Calculated properties

Sigma 17 (223)[1-10] symmetrical tilt GB in carbon with the diamond structure; PBEsol (remark: not checked against measurements; a lower structure may exist); GB energy: 2.483 J/m^2
Σ39 (752)[-111] symmetric tilt grain boundary in CsCl-type RuAl; r2SCAN (remark: not checked against measurements); GB energy: 1.676 J/m^2; area-normalised excess volume: 0.28 Å
Σ35 (513)[11-2] symmetric tilt grain boundary in rock-salt MgO; r2SCAN (remark: not checked against measurements); GB energy: 2.458 J/m^2; excess volume normalized by grain boundary area: 0.72 Å
43° asymmetric boundary joining the (-5 -3 4) and (0 -1 3) faces of two theta-CuAl2 grains; RPBE (remark: not checked against measurements); GB energy: 0.39 J/m^2
C11b-phase MoSi2 bicrystal boundary of symmetric tilt type, with grain boundary plane (307) and rotation axis [010]; RPBE (remark: not checked against measurements); GB energy: 1.529 J/m^2
Rh (fcc) Σ=3 asymmetric tilt boundary, GB planes (44-5)/(-2-27), rotation axis [1-10]; PBEsol (remark: the same calculation in r2SCAN missed its lab check); GB energy: 1.384 J/m^2
Σ11 (110) twist grain boundary in fcc Cu; RPBE (remark: the same calculation in r2SCAN missed its lab check); GB energy: 0.763 J/m^2
asymmetric 43.1° grain boundary (3 -15 5)/(13 -9 3) (Σ37) in CsCl-type NiAl; PBEsol (remark: not checked against measurements); GB energy: 1.27 J/m^2